According to RPBE on rescaled r2SCAN geometries, a freestanding 0.45-nm-thick (100)-oriented thin film of TaC (tantalum carbide) [Fm-3m] (2 atomic layers) (remark: not checked against measurements) has a per-atom excess energy E_exc vs. bulk (0 K) of 0.478 eV atom⁻¹ and a (E − E_bulk)/A at 0 K (A the nominal surface area) of 1.52 J/m2.
At the LAK on r2SCAN geometries level, an O atom (bonded to 2 In and 2 Zn; 3.62 Å from the defect) at an O vacancy with one H 2.0 Å away (charge -1; as H on metal; the missing O was bonded to 3 In and 1 Zn; the metals nearest to the vacant site are Zn at 1.5 Å, In at 2.0 Å, In at 2.3 Å, In at 2.8 Å and In at 3.0 Å) in non-crystalline In-Zn oxide of metal composition In:Zn = 1:1 (remark: such values missed their lab check; a learned potential made the glass; it may ionize in a larger cell; metals trap two of the electrons, and in HSE06 such forms are almost never as stable as charge +1) shows an oxygen-17 quadrupolar coupling C_Q of 4.00 MHz.
At the r2SCAN molecular dynamics level, the recoil ejection of AlCl(OH2) from the surface of rearranged form of amorphous Al2O3 with OH, then modified (added HCl: 3.6 per nm²) (kick along the outward normal to the group AlCl(OH2) as a whole, which has 3 Al-O bonds to the surface and whose Al lies 1.47 Å below the highest atom, 1.11 nm² cell at 0 K) (remark: not checked against measurements; may be off, as the trajectory didn't conserve energy well; a learned potential made the glass; the threshold for a recoil of one of its atoms alone could be quite different) shows a threshold kick energy for the Al to escape as AlCl(OH)2 of 10.2 eV.
According to harmonic transition-state theory on optB88-vdW//rev-vdW-DF2, the decomposition of surface-bound SiH3Cl to surface-bound SiH3 and Cl on Si-terminated IrSi(011) (b < a < c) bearing an F precoverage of 5.1 per nm² (1.57 nm² cell) (remark: the same calculation in rev-vdW-DF2 missed its lab check on clean surfaces' barriers) has a log10(k_rev/s⁻¹) at 300 °C, per site at unit coverages of -8.1 and a common logarithm of the reaction probability per surface collision from the gas phase at 300 °C, layer blocking not included of -14.0.
At the DFT-r2SCAN level, interstitial H near the interface of SiO2 on Si(001) (model 3) (1.3 Å into the amorphous SiO2 from interface 1, bonded to 1 Si at charge +1, bonded to 1 Si at charge -1) (remark: one site in one model; one charge is only metastable; its rebonding leaves an atom further out short of a bond; the same calculation in HSE06 missed its lab check) shows a thermodynamic transition level ε(+1/-1) relative to the Si valence band maximum of 1.03 eV.
At the DFT-r2SCAN level, H interstitial in amorphous In-Si-O (In:Si = 14:1) (152-atom sample no. 2, Fermi level at the conduction band minimum, against ½H2) (remark: a learned potential made the glass; not checked against measurements; the trap may ionise in a larger cell; includes a lasting rearrangement of the glass) shows a formation energy of a hydroxyl with two nearby trapped electrons at the most stable site in charge state -1 of 0.30 eV.
At the DFT (LDA) level, rocksalt SrO with 1 Sr replaced by Ba in a supercell of 16 formula units (stress-free, space group Im-3m, pseudocubic axes a ≤ b ≤ c, single domain at 0 K and fixed strain) (remark: not checked against measurements) shows a dielectric constant along c between fields of ±1 MV/cm of 20.5, an induced polarisation along the c axis at 1 MV/cm of 1.73 μC/cm2 and a stored energy density at 1 MV/cm along the c axis of 0.87 J/cm³.
According to RPBE on r2SCAN geometries, the recoil ejection of Cl from the surface of rearranged form of bare monoclinic HfO2(001), then modified (O replaced by 2 Cl: 0.9 per nm²) (kick along the outward normal to the Cl atom, which has 1 Cl-Hf bond to the surface and is outermost, 1.06 nm² cell at 0 K) (remark: not checked against measurements) has an unrelaxed removal energy of neutral Cl (all atoms fixed) of 5.17 eV.